Computed values

Within PBEsol + Boltzmann transport with a constant mean free path, NiAs-type IrSb (r2SCAN structure) (remark: the same calculation in r2SCAN missed its lab check; the lattice has imaginary phonons at 295 K in one or more functionals; a component's sign depends on the scattering that is assumed) is found to have an ordinary RH at 295 K (H ∥ a, low-field limit, negative if electron-like) of -0.411 ×10⁻¹⁰ m³/C, a 295 K low-field ordinary Hall coefficient (B along c, electrons negative, holes positive) of 0.992 ×10⁻¹⁰ m³/C and an ordinary Hall coefficient R0 in the weak-field limit at 295 K, averaged over directions (negative for electron-like carriers) of 0.056 ×10⁻¹⁰ m³/C.
An O atom (bonded to 2 In and 1 Ga; 2.83 Å from the defect) at interstitial H (charge -1; as H on metal; nearest metals Zn at 1.7 Å, In at 1.8 Å, Zn at 2.9 Å, Ga at 3.2 Å and In at 3.4 Å) in amorphous InGaZnO4 (cooled at 270 K/ps) was studied in r2SCAN (remark: such values missed their lab check; a learned potential made the glass; usually not the lowest form at this charge; includes a lasting rearrangement of the glass), where its ¹⁷O quadrupole coupling constant (C_Q) equals 4.53 MHz and its quadrupolar asymmetry equals 0.42.
Within rev-vdW-DF2, Al(N(CH3)2)Br2 adsorbed on Al-terminated Al3Ta(110) is found to have a smallest bond length between Al of the adsorbate and Ta of the surface of 2.76 Å, a nearest-neighbor distance from adsorbate Al to surface Al of 2.81 Å, a smallest bond length between Br of the adsorbate and Al of the surface of 2.58 Å, a smallest bond length between N of the adsorbate and Al of the surface of 2.02 Å, a maximum Al–Br bond distance in the adsorbate of 2.54 Å and an internal Al-N bond length of the adsorbate of 1.99 Å.
gaseous MoCl5(NHMe) was studied in PBE0-D3(BJ), where its d_min(Mo-Cl), central atom to ligand equals 2.288 Å, its longest Mo–Cl coordination distance at the Mo center equals 2.329 Å, its Mo-N bond distance, center to ligand equals 1.932 Å, its q_IAO of the central Mo equals 1.32 e and its q_Bader(Mo), central atom equals 2.33 e.
Within r²SCAN+rVV10, polar orthorhombic (Pca21) ZrO2 with Y on 3.12% of the cation sites and Ta on 3.12% of the cation sites (stress-free, one quasi-random Zr30YTaO64 cell, uniform polarization reversal with the polar and spacer layers swapping roles) (remark: not checked against measurements) is found to have a ΔE(reversed − initial), same dopant site occupancy of 0.0 meV per formula unit and a spontaneous polarization Ps (half the switched charge along c) of 53.3 μC/cm².
Within PBEsol on r²SCAN+rVV10 geometries, an O vacancy at the 180° domain wall on (010) in polar orthorhombic (Pca2₁) ZrO2 (with the tetragonal pattern kept and the polar layers in register, charge 0, defect at (0.25, 0.75, 0.25) of the non-polar parent's cell, 3-fold O site, one defect per 54 Å² of wall) (remark: not checked against measurements) is found to have a binding energy between defect and domain wall, Eb > 0 for attraction of 0.117 eV and an unsigned energy difference of the defect between the two domains of 0.000 eV.
Within LDA, O-deficient, Ba-doped monoclinic ZrO2 (P21/c), 9.38% of cation sites holding Ba and 4.69% of O sites empty for charge neutrality (stress-free, one quasi-random Zr29Ba3O61 cell) (remark: not checked against measurements) is found to have an average high-frequency dielectric constant ε∞ of 5.19.
The band of the bend of NH bonded to Al and Hf (the lower in wavenumber of 2 such; one mode per cell) at the reacting site after the step N-H* + HfCl4 → N-HfCl3* + HCl on AlN(10-10) slab with a single H adsorbed on every top-layer N and a single NH2 on every top-layer Al (0.9 nm² cell) was studied in r²SCAN+rVV10 (remark: not checked against measurements; noisy force constants; the product may have lower forms), where its IR intensity per cell with the field normal to the surface equals 6.3 km/mol.